At the HSE06 level, Mn substituting for Cd (site 2 of 6) in Cd8S7Se [Pmm2] (1 in 16) shows a calculated largest gap near E<sub>F</sub> of 1.906 eV, a calculated electronic gap between occupied and empty levels of 1.906 eV, a total spin moment m<sub>s</sub> of the cell of 5 Bohr magnetons and a maximum atom-resolved spin moment of 4.493 Bohr magnetons. At the DD-RSH-CAM level, a neutral nitrogen vacancy defect (next to 3 Al and 1 Ga) in YGaAl<sub>6</sub>N<sub>8</sub> [P-42m, no. 111] (calculated in a cell of 32 atoms) (remark: doubtful) shows a calculated largest gap near E<sub>F</sub> of 2.321 eV and a total spin moment m<sub>s</sub> of the cell of 1 Bohr magnetons. At the MS-B86bl level, a (1 0 0) slab of In<sub>2</sub>AlAsSb<sub>2</sub> [I-4m2, no. 119] (4.4 Å slab) shows a CBM depth below vacuum of 3.7 eV. At the LDA level, a neutral Zn interstitial in ZnIn5Te8 [C2] (28-atom cell, from the pure elements) (remark: doubtful: it includes the strain energy of another functional's geometry) shows an E<sub>form</sub> of 0.7 eV. At the LDA level, ZrTeS4 [C2/m] shows a reciprocal of the direction-averaged inverse hole effective mass of 0.281 m₀. According to r2SCAN, I substituting for Te in BeZn3Te4 [P-43m] (1 in 16) has a calculated largest gap near E<sub>F</sub> of 2.200 eV and a calculated electronic gap between occupied and empty levels of 0.000 eV. According to MGGAC, an iron atom occupying a manganese lattice site in FrMnF<sub>3</sub> [Pm-3m, no. 221] (1 of 6 replaced) has a total spin moment m<sub>s</sub> of the cell of 0.971 Bohr magnetons and a maximum atom-resolved spin moment of 4.645 Bohr magnetons. At the HSE06 level, CuAg<sub>3</sub>Ga<sub>2</sub>Al<sub>2</sub>Te<sub>8</sub> [C2, no. 5] shows an energy relative to the composition-weighted average of Cu<sub>2</sub>GaAlTe<sub>4</sub> and Ag<sub>2</sub>GaAlTe<sub>4</sub> in their I-42m forms of 4.922 meV/atom. According to r2SCAN, a bromine atom occupying an oxygen lattice site in Sn<sub>2</sub>CN<sub>2</sub>O [Pccn, no. 56] (1 of 8 replaced) has a doped-site bond distance d<sub>avg</sub>, averaged over the 4 nearest neighbours of 2.960 Å and a relative change in volume per atom of 7.213 %. At the r²SCAN+SOC level, SrPt3Si2 [P63/mmc] shows a density of states within about 0.4 eV of the Fermi energy of 0.356 states/eV per atom. At the HSE06 level, a neutral aluminum vacancy defect in Ti<sub>2</sub>ZnAl [P4/mmm, no. 123] (calculated in a cell of 32 atoms) shows a density of states within about 0.4 eV of the Fermi energy of 0.705 states/eV per atom. According to r2SCAN, LiSiGeAs<sub>3</sub> [Cc, no. 9] has an average distance d<sub>avg</sub> from Ge to the 4 nearest atoms of 2.454 Å and an average distance d<sub>avg</sub> from Si to the 4 nearest atoms of 2.368 Å. According to PET-OMAD-S+D3(BJ) (machine-learned potential), HfTiPt<sub>2</sub>Se<sub>8</sub> [C2, no. 5] has a V/N of 20 Å3/atom. According to MACE-MPA-0 (machine-learned potential), MgCdTaPd<sub>9</sub> [I4/mmm, no. 139] has a formation enthalpy of -0.4 eV/atom. According to PBEsol, a neutral tantalum-on-titanium antisite in Ta<sub>3</sub>Ti<sub>2</sub>C<sub>5</sub> [R-3m, no. 166] (calculated in a cell of 40 atoms) has a density of states within about 0.4 eV of the Fermi energy of 0.295 states/eV per atom. At the PBEsol level, HfPdGe [P6<sub>3</sub>mc, no. 186] shows a density of states within about 0.4 eV of the Fermi energy of 0.265 states/eV per atom. According to r2SCAN, L12 MnNi3 [Pm-3m] has a density of states within about 0.4 eV of the Fermi energy of 0.658 states/eV per atom, a degree of spin polarisation around E<sub>F</sub> of -19.96 % and a maximum atom-resolved spin moment of 3.559 Bohr magnetons. In experiments on it, the ordered moment is 3.2 μB (for Mn, ordered alloy). At the PBEsol level, ScIrGa [P-62m, no. 189] shows a calculated E<sub>g</sub> of 0.0 eV. According to r²SCAN+SOC, a neutral hydrogen interstitial defect in YScSe<sub>2</sub> [R3m, no. 160] (calculated in a cell of 28 atoms) has a density of states within about 0.4 eV of the Fermi energy of 0.454 states/eV per atom. At the PBEsol level, a (0 1 0) slab of MnFe<sub>4</sub> [Fmmm, no. 69] (7.8 Å slab) (remark: doubtful) shows a density of states within about 0.2 eV of the Fermi energy of 1.105 states/eV per atom, a degree of spin polarisation around E<sub>F</sub> of 3.57 % and a maximum atom-resolved spin moment of 2.554 Bohr magnetons. According to r2SCAN, a (1 0 0) slab of La<sub>8</sub>AgGa<sub>2</sub> [C2/m, no. 12] (18.1 Å slab) has an average nearest-neighbor distance of 3.148 Å, a film thickness measured between the outermost atomic centers of 16.09 Å and a minimum interatomic distance of 3.035 Å. According to PBEsol, the (100) surface of Pd5Se4 [P21/c] (12.9 Å film) has a work function of 5.2 eV. At the HISS level, a tellurium atom occupying a selenium lattice site (next to 6 Pb) in MgPb<sub>2</sub>Se<sub>3</sub> [P-3m1, no. 164] (1 of 12 replaced) shows a calculated largest gap near E<sub>F</sub> of 0.935 eV and a calculated electronic gap between occupied and empty levels of 0.935 eV. At the HSE06 level, a (10-10) slab of Ti<sub>6</sub>PtGe<sub>2</sub> [P-62m, no. 189] (12.4 Å slab) shows a work function of 4.1 eV. According to WC, a (1 1 0) slab of pyrite-type lead dioxide (5.7 Å slab) (remark: doubtful: it includes the strain energy of another functional's geometry) has a surface formation energy of 1.0 J m-2. According to r2SCAN, a (0 0 1) slab of LuNiAl<sub>2</sub> [Cmcm, no. 63] (13.5 Å slab) has a density of states within about 0.2 eV of the Fermi energy of 0.487 states/eV per atom. According to rev-vdW-DF2, W4C3 [I4/mmm] has a density of states within about 0.4 eV of the Fermi energy of 0.395 states/eV per atom. According to r2SCAN, the (010) surface of ScTi2N2 [Immm] (6.2 Å film) has a density of states within about 0.2 eV of the Fermi energy of 0.559 states/eV per atom. According to HSE06, a sulfur atom occupying a nitrogen lattice site (4-fold site) in Nb<sub>4</sub>N<sub>5</sub> [I4/m, no. 87] (1 of 20 replaced) has an energy of substitution of 1.9 eV. According to BEEF-vdW, a bismuth atom occupying a phosphorus lattice site (next to 3 Nb and 3 Ti) in TiNb<sub>3</sub>C<sub>2</sub>P<sub>2</sub> [P3m1, no. 156] (1 of 8 replaced) (remark: doubtful: it includes the strain energy of another functional's geometry) has an energy of substitution of 3.5 eV. At the r²SCAN+rVV10 level, the (100) surface of CrSnO4 [I-4m2] (3.8 Å film) shows a magnetic moment of 0.3 μB/atom. According to r2SCAN, Si substituting for P (4-fold site) in Sr3Ag2Zn2P4 [P-3m1] (1 in 16) has an a of 4.281 Å, a cell parameter along the c axis of 15.49 Å, a doped-site bond distance d<sub>avg</sub>, averaged over the 4 nearest neighbours of 2.481 Å and a relative change in volume per atom of 0.283 %.